DFT results

1. In3BN2P2 (space group P-4m2), +1.5% biaxial strain in the (001) plane: DFT (PBEsol) (remark: without LO-TO splitting) highest Γ-point phonon frequency 625 1/cm
2. tetradymite-type Bi2Te2Se (space group R-3m), +3% uniaxial strain along [1-100]: GFN1-xTB (tight binding) strain energy per atom 2.803 meV per atom, uniaxial stress (tension positive) 1.084 GPa
3. Tl3VO4 (space group Imm2): PET-OMat-S (machine-learned potential) mean atomic volume 21.5 Å3/atom
4. thortveitite-type indium germanate (space group C2/m): r2SCAN+D3(BJ) lowest zone-center optical phonon frequency (negative if imaginary) -31.97 1/cm, mean electronic dielectric constant ε_∞ 3.573, long-wavelength index of refraction (isotropic average) 1.890
5. NaAlTe2 (space group I-42d): HSE06 hybrid DFT mean atomic volume 34.0 Å3/atom
6. Ba3Bi2 (space group R-3): DFT (PBEsol) lowest zone-center optical phonon frequency (negative if imaginary) 40.38 1/cm
7. NiPdZn2As2 (space group P-4m2): HSEsol (remark: doubtful: the cell and its end members may not have kept one structure) NiZnAs–PdZnAs mixing energy (F-43m endmembers as reference) -9.472 meV per atom
8. germanium carbide (space group P42/mnm): rev-vdW-DF2 (remark: without LO-TO splitting) highest Γ-point phonon frequency 783 1/cm
9. SrCaAuSb (space group F-43m): TASK harmonic mean of the directional hole effective masses 0.150 m_e
10. NbWSi2C4 (space group P3m1): PBEsol+DMFT largest local d moment surviving at long times in the paramagnet 0.099 μB, instantaneous d-shell moment (maximum over sites) 1.629 μB, quasi-particle mass in units of the bare band mass 1.024
11. PoSe2 (space group C2/m): rVV10 highest Γ-point phonon frequency of the simulation cell 182.9 1/cm
12. ZrCu2Cd (space group Fm-3m), on the lattice of ZrCu2Ga: r2SCAN meta-GGA (remark: without LO-TO splitting) highest Γ-point phonon frequency 234 1/cm